Computed values

Formula; Space group; System; Method; Result
W3MoS2Te6; #6; uniaxial strain ∥ [100]: -3.6%; r2SCAN+D3(BJ); "longest W–neighbour distance in the first coordination sphere 2.811 Å; average transverse strain 1.263 %"
TiWSi4; #38; -2.4% isotropic strain within the (001) plane; r2SCAN; "longest W–neighbour distance in the first coordination sphere 2.740 Å; strain perpendicular to the (001) plane 3.189 %"
WMo2; #69; uniaxial strain ∥ [001]: -2%; PBEsol; "longest W–neighbour distance in the first coordination sphere 2.738 Å; average transverse strain 0.652 %"
Ti2WMoSi4; #25; +3% isotropic strain within the (001) plane; PBEsol; "longest W–neighbour distance in the first coordination sphere 3.141 Å; strain perpendicular to the (001) plane -2.889 %"